First-principles data

Task: estimate the DFT (r2SCAN) result for Sr₇Sc₆ZrO₁₈ [#148].
Answer: crystallographic density D_x 4.50 g/cc, energy relative to competing phases 62 meV atom⁻¹ and cohesive energy 6.37 eV atom⁻¹

Task: estimate the DFT (r2SCAN) result for Pd₅Se₈ [#216].
Answer: formation energy per atom -0.3 eV atom⁻¹

Q: What does r²SCAN+rVV10 give for NiAs₂S₄ [#2]?
A: The magnetic moment is 0.0 μB per atom.

Task: estimate the DFT-PBEsol result for Mg2V3Mo6N12 [P-31m].
Answer: maximum on-site magnetic moment 1.00 Bohr magnetons, volume magnetization μ_0M 0.00 T and absolute value of the spin polarization at E_F 0.00 %